Simulation summary

## Sn2GeSiO8 (P2/m)
DFT (PBE) results
remark: doubtful: it includes the strain energy of another functional's geometry
energy of mixing ΔE_mix (reference states: Ge3SiO8 and Sn3SiO8, both in space group P2/m): 23.77 meV/atom

## SnGe2SiO8 (Pm)
r2SCAN meta-GGA results
remark: doubtful: the cell and its end members may not have kept one structure
energy of mixing ΔE_mix (reference states: Ge3SiO8 and Sn3SiO8, both in space group P2/m): 31.32 meV/atom